trigonal ZrTi$_2$O$_6$ [P-3m1]
functional: r2SCAN meta-GGA
ΔE$_f$: -3.29 eV/atom

triclinic PN$_2$Cl$_5$ [P1]
functional: DFT-LDA
calculated band gap E$_g$: 2.58 eV

TlTe2 [C2/m]
functional: DFT-LDA
density of electronic states g(E) within roughly 0.2 eV on either side of the Fermi level: 0.169 states/eV per atom

orthorhombic MoNb$_2$Al [Immm]
functional: r2SCAN meta-GGA
cell volume per atom: 16.8 Å³/atom

orthorhombic MoNbSe$_4$ [Pmmn]
functional: GFN1-xTB (tight binding)
calculated band gap E$_g$: 0.00 eV

γ-gallium selenide [R3m], +2.4% uniaxial strain along [1-100], other dimensions held
functional: r2SCAN+D3(BJ)
strain-induced change in total energy: 4.335 meV per atom
stress along the uniaxial loading direction (positive for tension): 2.423 GPa

monoclinic CH$_7$P$_7$O$_4$ [Pc], at 1.5 GPa
functional: HSEsol
calculated smallest valence-to-conduction band gap at the same k-point: 2.098 eV

orthorhombic AgLiSr$_2$P$_2$ [Pmm2]
functional: HSE06 hybrid DFT
ΔE$_f$: -0.90 eV/atom

orthorhombic AlScAgLiSe$_4$ [Ama2]
functional: HSE06 hybrid DFT
ΔE$_f$: -1.13 eV/atom

tetragonal Ba$_4$PBiO [I4mm]
functional: MACE-MPA-0 (machine-learned potential)
remark: without LO-TO splitting
top zone-centre optical mode: 269 1/cm

hexagonal Zn$_2$BaSi [P6$_3$/mmc], on the lattice of BaLi2Si
functional: vdW-DF3-opt2
density of electronic states g(E) within roughly 0.2 eV on either side of the Fermi level: 0.416 states/eV per atom

cubic FeTi$_7$N$_2$ [Fm-3m]
functional: MACE-MPA-0 (machine-learned potential)
remark: not the ground state
wavenumber of the lowest-lying optical phonon at the Brillouin zone centre (negative if imaginary): -51.84 1/cm

Co4Cu5Ni [P2/m]
functional: EAM (force field)
cell volume per atom: 11.4 Å³/atom

hexagonal GaCo$_3$Ge$_2$ [P6/mmm]
functional: PBEsol+DMFT
calculated band gap E$_g$: 0.00 eV

monoclinic SnAlBa$_2$As [P2$_1$/m], on the lattice of Ba2GaSnAs
functional: ωB97X
calculated band gap E$_g$: 4.40 eV

tetragonal Y$_3$O$_4$At [P4/mmm]
functional: LC-ωPBE
optical absorption threshold at 10 per micron: 9.462 eV
reflectance at 589 nm: 7.713 %
589 nm refractive index: 1.769
k (589 nm): 0.000
193 nm refractive index: 1.906
k (193 nm): 0.000